Formula & Space group & System & Theory & Remark & Formation energy [eV/atom] & experiment \\
\hline
orthorhombic ordered CdSnS₁.₅Te₀.₅ & Pmmm & - & PET-OMat-S (machine-learned potential) & - & -0.37 & - \\
rhombohedral ordered Mg₁.₅Cd₀.₅Sn₀.₅Si₀.₅O₄ & R3m & - & MACE-MPA-0 (machine-learned potential) & - & -2.34 & - \\
trigonal ordered Sn₀.₂₅Ge₀.₂₅Si₀.₅O₂ & P3m1 & - & DFT-r2SCAN & - & -2.18 & - \\
Mn3GaN & Pm-3m & - & DFT-PBEsol & - & -0.43 & - \\
monoclinic NiMnSb₆ & C2/m & - & DFT-PBEsol & - & -0.10 & - \\
cubic sodium tetrathioantimonate & I-43m & - & revTPSS & - & -0.84 & - \\
orthorhombic VTaP₂ & Imm2 & - & DFT-PBEsol & - & -0.95 & - \\
trigonal ScAuSSe & P3m1 & - & PBE+D3(BJ) & - & -0.93 & - \\
WGeSn & C2/m & - & BLYP & doubtful: it includes the strain energy of another functional's geometry & 0.66 & - \\
monoclinic ordered Zr₀.₅Hf₀.₅Si₂ & P2/c & - & DFT-r2SCAN & - & -0.50 & - \\
trigonal YScO₃ & P3m1 & - & DFT-r2SCAN & - & -3.80 & - \\
trigonal ordered Hg₀.₅Zn₀.₅Te & P3m1 & - & DFT (LDA) & - & -0.26 & - \\
Sn2GeSiO8 & Cmm2 & - & r2SCAN+D3(BJ) & doubtful: it includes the strain energy of another functional's geometry & -2.15 & - \\
tetragonal CuAuAs & P4/nmm & - & DFT-PBE & doubtful: it includes the strain energy of another functional's geometry & 0.18 & - \\
RuNiSi2 & P21 & - & DFT-PBE & - & -0.58 & - \\
tetragonal ordered Sn₀.₅Ge₀.₅Se & P4mm & - & r2SCAN+rVV10 & - & -0.14 & - \\
WTi2ReS8 & Pmm2 & - & r2SCAN+D3(BJ) & - & -1.10 & - \\
tetragonal hafnium silicon telluride & P4/nmm & - & PBE+D3(BJ) & - & -0.78 & - \\
orthorhombic Ti₂PbSrO₆ & Amm2 & - & DFT-PBE & - & -2.74 & - \\
MgSiP2 & Pna21 & - & DFT-r2SCAN & doubtful: it includes the strain energy of another functional's geometry & -0.52 & - \\
orthorhombic NiIrGeSi & Pmn2₁ & - & PET-OMat-S (machine-learned potential) & - & -0.47 & - \\
monoclinic magnesium metagermanate & C2/c & - & PW91 & doubtful: it includes the strain energy of another functional's geometry & -2.14 & MgGeO3 (phase not stated): formation enthalpy = -1208.3 kJ/mol (298 K) \\
tetragonal ordered CdS₀.₄Se₀.₄Te₀.₂ & I-4m2 & - & SCAN & doubtful: it includes the strain energy of another functional's geometry & -0.67 & - \\
monoclinic ordered Mg₀.₃₇₅Zn₀.₆₂₅O & Pm & - & DFT-r2SCAN & doubtful: it includes the strain energy of another functional's geometry & -2.10 & - \\
Ni6GaBi & Pmm2 & - & DFT (LDA) & doubtful: it includes the strain energy of another functional's geometry & 0.00 & - \\
K2NiF4-type AgCs₂F₄ & I4/mmm & - & DFT-PBE & - & -2.08 & - \\
WSSe & - & 2D form & PET-OMAD-S (machine-learned potential) & - & -0.74 & - \\
triclinic Co₄FeO₅ & P-1 & - & PBE+U & - & -1.30 & - \\
zinc-blende hafnium(III) nitride & - & - & SevenNet-l3i5 (machine-learned potential) & - & -1.52 & HfN (cubic, Fm-3m): formation enthalpy = -373.6 kJ/mol (298 K) \\
trigonal AlIn₂P₂Sb & P3m1 & - & DFT-PBEsol & - & -0.15 & - \\
monoclinic Pb₃SSeTe & Cm & - & revTPSS & doubtful: it includes the strain energy of another functional's geometry & -0.45 & - \\
orthorhombic samarium sesquitelluride & Pnma & - & DFT (LDA) & - & -1.37 & - \\